Simulation summary

| Formula | Space group | System | Method | 300 K Seebeck coefficient when doped to 1e+18 carriers per cubic centimeter [μV K⁻¹] | 300 K Seebeck coefficient when doped to 1e+19 carriers per cubic centimeter [μV K⁻¹] | 300 K Seebeck coefficient when doped to 1e+20 carriers per cubic centimeter [μV K⁻¹] | 300 K Seebeck coefficient when doped to 1e+21 carriers per cubic centimeter [μV K⁻¹] |
|---|---|---|---|---|---|---|---|
| ordered Hf0.25Zr0.75O2 | P1, triclinic | holes | r2SCAN + spin-orbit coupling | 623 | 426 | 239 | 113 |
| Au3SnP7 | P21/m, monoclinic | conduction electrons | HSE06 + spin-orbit coupling | -419 | -224 | -65 | -34 |